Calculated properties

Calculations on ordered Mg0.2Hg0.8S (Cm, monoclinic) with SCAN yield a computed gap between filled and empty levels of 0.029 eV.

With LAK, we obtain for Sb substituting for Ge in Sn2GeSi (P-4m2) (12.5% Sb) a computed gap between filled and empty levels of 0.000 eV.

With HSE, we obtain for a neutral I interstitial in CsIO3 (R3m) (35-atom cell) a computed gap between filled and empty levels of 2.155 eV, a net spin moment of the cell of 1 μB and a largest spin moment on one atom of 0.354 μB.

With PBEsol0, we obtain for a Bi-on-Se substitution (site 2 of 2) in Al4TeSe2S (P3m1, trigonal) (substitution level 1/8) a computed gap between filled and empty levels of 0.000 eV.

With rSCAN, we obtain for a neutral Sn monovacancy in ordered Sn0.125Ge0.125Si0.75 (R3m, rhombohedral) (32-atom supercell) (remark: doubtful: the moment doesn't fit the electron count, so bands are partly filled on this k-mesh) a computed gap between filled and empty levels of 0.000 eV.

With HSE, we obtain for a neutral Ge monovacancy in zinc blende Si0.5Ge0.5 (32-atom supercell) a computed gap between filled and empty levels of 0.000 eV.

Calculations on neutral He in an interstitial position in Ga5N2As3 (Cm, monoclinic) (30-atom supercell) with PBEsol+D3(BJ) yield a computed gap between filled and empty levels of 0.000 eV.

With HSE06+D3(BJ), we obtain for Al2In3NAs4 (Cm, monoclinic) a computed gap between filled and empty levels of 0.132 eV.

Calculations on Sb substituting for Ge in Bi2GeO5 (Cmc21) (1 in 4) with HSE yield a computed gap between filled and empty levels of 1.319 eV, a net spin moment of the cell of 1 μB and a largest spin moment on one atom of 0.209 μB.

With rev-vdW-DF2, we obtain for hexagonal graphite (C) a computed gap between filled and empty levels of 0.000 eV.

Calculations on a neutral W monovacancy in WO3 (P4/nmm, tetragonal) (32-atom supercell) with RPBE yield a computed gap between filled and empty levels of 0.000 eV.

Calculations on a neutral Ge monovacancy (site 3 of 3) in ordered Si0.125Ge0.875 (R3m, rhombohedral) (32-atom simulation cell, +1.6% equibiaxial strain parallel to (111)) with GGA-PBE yield a computed gap between filled and empty levels of 0.000 eV.

Calculations on In4PAs2Sb (P3m1, trigonal) with GGA-PBEsol yield a computed gap between filled and empty levels of 0.000 eV.

Calculations on a neutral Ge monovacancy (site 5 of 9) in ordered Ge0.9Si0.1 (Cm, monoclinic) (30-atom supercell) with revPBE yield a computed gap between filled and empty levels of 0.000 eV.

With PBE+rVV10L, we obtain for Ce substituting for Ge in Ge3As4 (I-43d) (1 in 12) a computed gap between filled and empty levels of 0.099 eV.

Calculations on neutral O in an interstitial position in Ge (R-3m, rhombohedral) (32-atom simulation cell, +1.6% equibiaxial strain parallel to (111)) with rev-vdW-DF2 yield a computed gap between filled and empty levels of 0.000 eV.

Calculations on a vanadium-on-Hf substitution (next to 3 S and 3 Se) in ZrHf2S5Se (P3m1, trigonal) (x_V = 12.5%) with GGA-PBE yield a computed gap between filled and empty levels of 0.000 eV.

With PBE+D3(BJ), we obtain for a neutral S monovacancy (site 2 of 6) in Mo4S6SeTe (P3m1, trigonal) (36-atom supercell) a computed gap between filled and empty levels of 0.000 eV.

Calculations on neutral antisite Hg on the Bi sublattice in BiHg2K2Sb (P-6m2, hexagonal) (24-atom supercell) with GGA-PBEsol (remark: doubtful) yield a computed gap between filled and empty levels of 0.000 eV.

With HSE06@PBE, we obtain for a neutral H interstitial in GaAlN2 (Pmc21) (32-atom cell) a computed gap between filled and empty levels of 1.958 eV, a net spin moment of the cell of 1 μB and a largest spin moment on one atom of 0.193 μB.

With WC, we obtain for a neutral Si monovacancy (site 1 of 2) in ordered Sn0.2Si0.3Ge0.5 (Cm, monoclinic) (30-atom supercell) a computed gap between filled and empty levels of 0.000 eV.

Calculations on the neutral Si self-interstitial in ordered Sn0.25Ge0.125Si0.625 (Cm, monoclinic) (32-atom supercell) with r²SCAN yield a computed gap between filled and empty levels of 0.193 eV.

With GGA-PBEsol, we obtain for a Bi-on-Sn substitution (site 1 of 2) in Sn2ZnCdO6 (R3, rhombohedral) (substitution level 1/8) a computed gap between filled and empty levels of 0.000 eV.

With HSE, we obtain for an As-on-Te substitution in a sheet of Sb2Se2Te (substitution level 1/7) (remark: doubtful: the k-points may have missed a band edge, or a crossing of bands) a computed gap between filled and empty levels of 0.102 eV.

With HSE, we obtain for a S-on-P substitution in hexagonal Li3P (substitution level 1/6) a computed gap between filled and empty levels of 0.000 eV.

Calculations on Cl substituting for Se (4-fold site) in K3SbSe4 (R3c) (1 in 16) with HSE06@PBE yield a computed gap between filled and empty levels of 0.684 eV, a net spin moment of the cell of 0.993 μB and a largest spin moment on one atom of 0.128 μB.

With GGA-PBE, we obtain for a Pb-on-In substitution in AlInAsSb (P3m1, trigonal) (substitution level 1/9) a computed gap between filled and empty levels of 0.000 eV.

With GGA-PBE, we obtain for a neutral Ge vacancy (site 2 of 6) in Ge6Si (C2/m) (42-atom cell) (remark: doubtful: the moment doesn't fit the electron count, so bands are partly filled on this k-mesh) a computed gap between filled and empty levels of 0.000 eV.

Calculations on a neutral Hf monovacancy (4-fold site) in HfGe2N4 (R3m, rhombohedral) (28-atom supercell) with GGA-PBEsol (remark: doubtful: the moment doesn't fit the electron count, so bands are partly filled on this k-mesh) yield a computed gap between filled and empty levels of 0.000 eV.

With GGA-PBE, we obtain for an As-on-Se substitution (site 2 of 3) in PtSn2SSe5 (Cm, monoclinic) (x_As = 10%) a computed gap between filled and empty levels of 0.000 eV.

Calculations on a neutral W vacancy (site 2 of 2) in W3MoS8 (P-6m2) (48-atom cell) with DFT-LDA yield a computed gap between filled and empty levels of 0.000 eV.

With HSE06@PBE, we obtain for In substituting for Ga in β-GaSe (P63/mmc) (1 in 16) a computed gap between filled and empty levels of 1.563 eV.